Simulation summary

monoclinic HfO$_{2}$ in P2$_{1}$/c, Al$_{\mathrm{Hf}}$-S$_{\mathrm{O}}$ pair, charge +3, on the O site with 3 Hf at 2.04 to 2.14 Å, atom: S with 2 O at 1.57 to 1.61 Å, 1 Al at 2.30 Å and 2 Hf at 2.68 to 3.32 Å, part of the defect by r2SCAN ΔSCF (remark: such values missed their lab check, which had only other elements) => S 2p binding energy minus that of sulfur substituting for oxygen in charge state 0 6.02 eV, initial-state component of the S 2p XPS chemical shift, referenced to sulfur substituting for oxygen in the 0 charge state 5.60 eV, final-state contribution to the S 2p core-level shift relative to S on the O site in charge state 0 0.42 eV